| Formula | Symmetry | experiment | Theory | Remark | Result |
|---|---|---|---|---|---|
| pyrochlore Lu2Ge2O7(331) surface | Fd-3m | - | r²SCAN | may be polar | specific surface energy 1.67 J/m² |
| 2H-SiC | - | SiC (cubic, F-43m): smallest direct gap 6.0 eV (300 K) | evGW0 from r²SCAN | - | smallest direct gap from eigenvalue self-consistent GW0 5.50 eV |
| Al1 F31 Mg7 O1 Zn8 | Cmm2 | - | r²SCAN+rVV10 | - | formation energy -3.20 eV atom⁻¹ |
| Br2 Ga2 Hg1 S3(010) surface | Amm2 | - | band alignment in G0W0 (on r²SCAN's bands) | - | ionisation energy of the most stable surface (G₀W₀) 8.35 eV; EA (G0W0) 5.12 eV |